At the r²SCAN level, V3SiS6 (P63/mcm) shows a single-crystal elastic constant C11 of 162 GPa, a single-crystal elastic constant C12 of 25.9 GPa, a single-crystal elastic constant C13 of 28.6 GPa, a single-crystal elastic constant C33 of 133 GPa and a single-crystal elastic constant C44 of 53.5 GPa.